a collision-limit estimate on ωB97M-V//PBE0-D3(BJ) run on gas-phase reaction Hf(MeCp)2Me(OMe) → Hf(MeCp)2(OMe) + Me (remark: not checked against measurements) finished: upper limit of log10 k∞ (k∞ in s⁻¹) at 200 °C = -12.1, upper limit of log10 k∞ (k∞ in s⁻¹) at 300 °C = -6.8, upper limit of log10 k∞ (k∞ in s⁻¹) at 400 °C = -3.1
a collision-limit estimate on ωB97M(2)//PBE0-D3(BJ) run on gas-phase reaction Zn(Me-amd)2 → Zn(Me-amd) + Me-amd, Me-amd: N,N'-dimethylacetamidinato (remark: not checked against measurements) finished: upper limit of log10 k∞ (k∞ in s⁻¹) at 200 °C = -20.4, upper limit of log10 k∞ (k∞ in s⁻¹) at 300 °C = -13.3, upper limit of log10 k∞ (k∞ in s⁻¹) at 400 °C = -8.3
a collision-limit estimate on r2SCAN-D4//PBE0-D3(BJ) run on gas-phase reaction BMe2(Me-amd) → BMe2 + Me-amd, Me-amd: N,N'-dimethylacetamidinato (remark: not checked against measurements) finished: upper limit of log10 k∞ (k∞ in s⁻¹) at 200 °C = -30.8, upper limit of log10 k∞ (k∞ in s⁻¹) at 300 °C = -21.9, upper limit of log10 k∞ (k∞ in s⁻¹) at 400 °C = -15.6
a collision-limit estimate on PBE0-D3(BJ) run on the gas-phase reaction ZnFCl → ZnCl + F (remark: not checked against measurements) finished: upper limit of log10 k∞ (k∞ in s⁻¹) at 200 °C = -36.6, upper limit of log10 k∞ (k∞ in s⁻¹) at 300 °C = -27.3, upper limit of log10 k∞ (k∞ in s⁻¹) at 400 °C = -20.7